Simulation summary

r2SCAN gives Hf$_3$Pd$_4$Bi$_2$Sb$_2$ (space group I$\bar{4}$2m, tetragonal) (at 300 K) a median free path (heat carriers) of 100 nm, a median speed (heat carriers) of 1.9 km/s and a median lifetime (heat carriers) of 49 ps.
r2SCAN+U predicts that pyrochlore Tm$_2$Mn$_2$O$_7$ (at 600 K) has a median free path (heat carriers) of 13 nm, a median speed (heat carriers) of 3.5 km/s and a median lifetime (heat carriers) of 4.6 ps.
r2SCAN predicts that LiSbF$_6$ (space group R$\bar{3}$, rhombohedral) (at 300 K) has a median free path (heat carriers) of 11 nm, a median speed (heat carriers) of 2.0 km/s and a median lifetime (heat carriers) of 4.9 ps.
r2SCAN+rVV10 gives Rb$_2$NaP (space group P6$_3$/mmc, hexagonal) (at 300 K) a median free path (heat carriers) of 8.6 nm, a median speed (heat carriers) of 1.7 km/s and a median lifetime (heat carriers) of 4.5 ps.